With r²SCAN+rVV10, we obtain for Rb3PO2S2 (No. 62) a calculated band gap of 3.95 eV.
Calculations on Cs2NaYCl6 (Fm-3m) with HSE yield a calculated band gap of 6.51 eV.
Calculations on ZnSrNa2Sb2 (No. 26) with HSE yield a calculated band gap of 0.60 eV.
With r²SCAN, we obtain for AlZn (No. 166) a calculated band gap of 0.00 eV.
With HSE, we obtain for AgLuS2 (No. 62) a calculated band gap of 3.06 eV.
Calculations on AuNaI2 (No. 59) with HSE yield a calculated band gap of 3.54 eV.
Calculations on LiSiSb (No. 216) with r²SCAN yield a calculated band gap of 0.00 eV.
With r²SCAN, we obtain for AlGaZnZr (No. 47) a calculated band gap of 0.00 eV.
With r²SCAN, we obtain for ZnBe2 (No. 227) a calculated band gap of 0.00 eV.
Calculations on AlLiH4 (No. 88) with PBE0 yield a calculated band gap of 5.77 eV.
Calculations on cubic ZrOS with HSE yield a calculated band gap of 3.52 eV.
With r²SCAN, we obtain for Os2TaGa (Fm-3m) a calculated band gap of 0.00 eV.
Calculations on SiI2 (No. 164) with HSE yield a calculated band gap of 2.14 eV.
With GGA-PBE, we obtain for LuAsO4 (No. 63) a calculated band gap of 3.48 eV.
Calculations on AuAgK2H6 (No. 139) with HSE yield a calculated band gap of 2.61 eV.
With HSE, we obtain for Cs2B4O7 (No. 43) a calculated band gap of 5.82 eV.